With r²SCAN+rVV10, we obtain for Zn/Si co-substituted wurtzite GaN with cation-site fractions of 8.33% Zn and 8.33% Si ((0001) film, equibiaxial strain -2%, one SQS realization, cell contents Ga$_{40}$Zn$_{4}$Si$_{4}$N$_{48}$) (remark: this method missed its lab check) an optical dielectric constant normal to the c-axis of 5.22 and a high-frequency dielectric constant parallel to the c axis of 5.57.

Calculations on Mg/Zr co-substituted wurtzite GaN with cation-site fractions of 8.33% Mg and 8.33% Zr ((0001) film, equibiaxial strain 0%, one SQS realization, cell contents Ga$_{40}$Mg$_{4}$Zr$_{4}$N$_{48}$) with r²SCAN+rVV10 (remark: this method missed its lab check) yield an optical dielectric constant normal to the c-axis of 5.60 and a high-frequency dielectric constant parallel to the c axis of 5.77.

With r2SCAN, we obtain for wurtzite AlN with B on 8.33% of the cation sites ((0001) film at 0% biaxial strain, one quasi-random Al44B4N48 cell) (remark: the same calculation in r2SCAN+rVV10 missed its lab check) an optical dielectric constant normal to the c-axis of 4.25 and a high-frequency dielectric constant parallel to the c axis of 4.44.

Calculations on w-GaN:B with B at 25% of cation sites (zero pressure, one Ga$_{36}$B$_{12}$N$_{48}$ SQS) with r2SCAN (remark: the same calculation in r2SCAN+rVV10 missed its lab check) yield an optical dielectric constant normal to the c-axis of 5.29 and a high-frequency dielectric constant parallel to the c axis of 5.53.

With HSE06, we obtain for w-Al$_{0.67}$Sc$_{0.33}$N:Ga with Ga at 33.3% of cation sites (zero pressure, one Sc$_{16}$Al$_{16}$Ga$_{16}$N$_{48}$ SQS) (remark: the same calculation in r2SCAN+rVV10 missed its lab check) an optical dielectric constant normal to the c-axis of 5.04 and a high-frequency dielectric constant parallel to the c axis of 5.22.

Calculations on w-Al$_{0.67}$Sc$_{0.33}$N:Ga with Ga at 8.33% of cation sites ((0001) film, equibiaxial strain -1%, one SQS realization, cell contents Al$_{28}$Sc$_{16}$Ga$_{4}$N$_{48}$) with PBEsol (remark: the same calculation in r2SCAN+rVV10 missed its lab check) yield an optical dielectric constant normal to the c-axis of 5.48 and a high-frequency dielectric constant parallel to the c axis of 5.77.

With LDA, we obtain for w-Ga$_{0.75}$Sc$_{0.25}$N:Y with Y at 8.33% of cation sites (zero pressure, one Ga$_{32}$Sc$_{12}$Y$_{4}$N$_{48}$ SQS) (remark: the same calculation in r2SCAN+rVV10 missed its lab check) an optical dielectric constant normal to the c-axis of 6.26 and a high-frequency dielectric constant parallel to the c axis of 6.41.

With HSE06, we obtain for w-GaN:B with B at 8.33% of cation sites (zero pressure, one Ga$_{44}$B$_{4}$N$_{48}$ SQS) (remark: the same calculation in r2SCAN+rVV10 missed its lab check) an optical dielectric constant normal to the c-axis of 5.09 and a high-frequency dielectric constant parallel to the c axis of 5.24.

With HSE06, we obtain for wurtzite Al0.75Sc0.25N with La on 2.08% of the cation sites (stress-free, one quasi-random Al35Sc12LaN48 cell) (remark: the same calculation in r2SCAN+rVV10 missed its lab check) an optical dielectric constant normal to the c-axis of 4.71 and a high-frequency dielectric constant parallel to the c axis of 4.87.

Calculations on Li/Ti co-substituted wurtzite AlN with cation-site fractions of 2.08% Li and 4.17% Ti (zero pressure, one Al$_{45}$Ti$_{2}$LiN$_{48}$ SQS) with HSE06 (remark: the same calculation in r2SCAN+rVV10 missed its lab check) yield an optical dielectric constant normal to the c-axis of 4.28 and a high-frequency dielectric constant parallel to the c axis of 4.50.

With r2SCAN, we obtain for Zn/Nb co-substituted wurtzite GaN with cation-site fractions of 33.3% Zn and 16.7% Nb (zero pressure, one Ga$_{24}$Zn$_{16}$Nb$_{8}$N$_{48}$ SQS) (remark: the same calculation in r2SCAN+rVV10 missed its lab check) an optical dielectric constant normal to the c-axis of 6.58 and a high-frequency dielectric constant parallel to the c axis of 6.95.

With LDA, we obtain for w-Al$_{0.67}$Sc$_{0.33}$N:Ga with Ga at 50% of cation sites (zero pressure, one Ga$_{24}$Sc$_{16}$Al$_{8}$N$_{48}$ SQS) (remark: the same calculation in r2SCAN+rVV10 missed its lab check) an optical dielectric constant normal to the c-axis of 5.94 and a high-frequency dielectric constant parallel to the c axis of 6.17.

Calculations on wurtzite AlN with Hf on 18.8% of the cation sites and compensating vacancies on 6.25% of the cation sites (stress-free, one quasi-random Al36Hf9N48 cell) with LDA (remark: the same calculation in r2SCAN+rVV10 missed its lab check) yield an optical dielectric constant normal to the c-axis of 5.16 and a high-frequency dielectric constant parallel to the c axis of 5.48.

With LDA, we obtain for Mg/Ti co-substituted wurtzite AlN with cation-site fractions of 12.5% Mg and 12.5% Ti (zero pressure, one Al$_{36}$Mg$_{6}$Ti$_{6}$N$_{48}$ SQS) (remark: the same calculation in r2SCAN+rVV10 missed its lab check) an optical dielectric constant normal to the c-axis of 5.12 and a high-frequency dielectric constant parallel to the c axis of 5.55.

Calculations on wurtzite Al$_{0.75}$Sc$_{0.25}$N doped with Ca on 6.25% of cation sites and charge-compensated by vacancies on 2.08% of the N sites (zero pressure, one Al$_{33}$Sc$_{12}$Ca$_{3}$N$_{47}$ SQS) with r2SCAN (remark: the same calculation in r2SCAN+rVV10 missed its lab check) yield an optical dielectric constant normal to the c-axis of 4.90 and a high-frequency dielectric constant parallel to the c axis of 5.14.

Calculations on w-GaN:La with La at 33.3% of cation sites ((0001) film, equibiaxial strain -3%, one SQS realization, cell contents Ga$_{32}$La$_{16}$N$_{48}$) with r2SCAN (remark: the same calculation in r2SCAN+rVV10 missed its lab check) yield an optical dielectric constant normal to the c-axis of 6.77 and a high-frequency dielectric constant parallel to the c axis of 6.98.